First-principles data

γ′-Ni3Al in Pm-3m, +1% biaxial strain in the (001) plane / OFR2 / total magnetic moment per atom: 0.20 μB per atom [lab value: unstrained Ni3Al (Pm-3m): saturation moment per atom = 0.0563 μB (magnetization measurement)]